Computed values

Within DFT (PBEsol), anti-site disordering in OsSi (osmium silicide) [Pm-3m] (Bragg–Williams order parameter 0.75, with 1 for perfect order and 0 for complete disorder, initialized ferromagnetically) (remark: the lattice partly rebuilt itself on relaxing; relaxed without spin) is found to have a minimum interatomic distance r$_{min}$ for Os-Os pairs of 2.51 Å, a closest Os···Si contact of 2.27 Å and a minimum interatomic distance r$_{min}$ for Si-Si pairs of 2.23 Å.